Simulation summary

HSE06 hybrid DFT predicts that a substitutional Pt impurity at the Ti site (site 1 of 2) in BaTiO<sub>3</sub> (barium titanate) (C222<sub>1</sub>) (1 in 6) (remark: doubtful: it includes the strain energy of another functional's geometry) has a substitution energy of 8.36 eV.